At the GGA-PBEsol level, SrGe2Bi [P4/mmm, tetragonal] (remark: doubtful) shows a mean Fermi velocity of 5.540 10⁵ m/s.
According to LDA, Hf2S [P63/mmc, hexagonal] has a volume of 18.4 Å³/atom.
According to GGA-PBEsol, C2GeSi [P3m1, trigonal] has a density of states within about 0.2 eV of the Fermi level of 0.207 states/eV per atom.
According to LDA, V4Se3S5 [Cm, monoclinic] has a density of states within about 0.4 eV of the Fermi level of 0.605 states/eV per atom and a largest spin moment on one atom of 0.000 μB.
According to r²SCAN, TaRuP [F-43m] has a formation energy of -0.62 eV/atom.
At the HSE06+BSE level, Si2SeS2 [Cc, monoclinic] (in the Ge2SeS2 lattice) shows a binding energy of the lowest direct exciton of 0.537 eV and an energy of the lowest bright exciton of 2.382 eV.
At the r²SCAN level, Ag3PO4 [P-3m1, trigonal] (+1% axial strain in the [11-20] direction) shows a calculated band gap of 0.43 eV.
At the HSE level, BeCuAs [R-3m, rhombohedral] shows a calculated smallest direct gap of 2.085 eV.